Computed values

At the r2SCAN meta-GGA level, MoRu3Ga2 (space group P4/mmm) shows a CIELAB lightness L* of 79, a CIE 1976 a* coordinate of -2, a color parameter b* of 0.00 and a CIELAB chroma C* of 2. At the r2SCAN meta-GGA level, orthorhombic Zr6Rh5Cu (space group #71) shows a CIELAB lightness L* of 72, a CIE 1976 a* coordinate of 11, a color parameter b* of 12 and a CIELAB chroma C* of 16. At the r2SCAN meta-GGA level, orthorhombic Ag4F3 (space group #38) shows a CIELAB lightness L* of 51, a CIE 1976 a* coordinate of 14, a color parameter b* of 2 and a CIELAB chroma C* of 14. According to r2SCAN meta-GGA, tetragonal Rh2InSi (space group #123) has a CIELAB lightness L* of 75, a CIE 1976 a* coordinate of -2, a color parameter b* of 3 and a CIELAB chroma C* of 4. At the r2SCAN meta-GGA level, rhombohedral Sc4Ni2IrCu (space group #166) shows a CIELAB lightness L* of 69, a CIE 1976 a* coordinate of 6, a color parameter b* of 4 and a CIELAB chroma C* of 7. At the r2SCAN meta-GGA level, orthorhombic Ta2NbMoB4 (space group #38) shows a CIELAB lightness L* of 78, a CIE 1976 a* coordinate of 0.00, a color parameter b* of 9 and a CIELAB chroma C* of 9. According to r2SCAN meta-GGA, orthorhombic Rh6Ga5Sn (space group #65) has a CIELAB lightness L* of 74, a CIE 1976 a* coordinate of 0.00, a color parameter b* of 0.00 and a CIELAB chroma C* of 0.00. According to r2SCAN meta-GGA, hexagonal Ti3Ni2RhGa3 (space group #189) has a CIELAB lightness L* of 80, a CIE 1976 a* coordinate of -1, a color parameter b* of 3 and a CIELAB chroma C* of 4.